Si (P42/mnm) | Tersoff (force field) | energy relative to the P43212 structure: -251.6 meV/atom